At the r2SCAN+rVV10 with HSE06 band edges level, silicon substituting for cadmium in cubic CdTe (remark: a charge may not be stable) shows a 0–0 transition energy for hole capture starting from charge state +1 of 0.90 eV, a lattice relaxation energy for hole capture by the +1 charge state of 0.43 eV, an average phonon energy ⟨ħω⟩ for hole trapping at a defect of charge +1 of 15 meV, a Huang–Rhys factor (lower bound) for hole capture in the +1 charge state of 29.0, a classical NMP hole-capture barrier (initial charge state +1) of 0.13 eV and a photoluminescence linewidth at room temperature for recombination of a valence-band hole with the defect in charge state +1 of 0.35 eV.
According to r2SCAN+rVV10, the etch step (*O)3Si(CH3) + HF(g) + NH3(g) → (*O)2SiF(CH3) + *OH + NH3(g) (HF breaking the Si-O back bond, with NH3 as the proton's relay) on (101) α-cristobalite SiO2 bearing 4.9 CH3 groups bonded to Si per nm² (1.63 nm² surface cell) (remark: the saddle may be that of another motion) has a ZPE correction to the activation energy from the adsorbed state of 0.09 eV and a ZPE(TS) − ZPE(separated reactants) of 0.25 eV.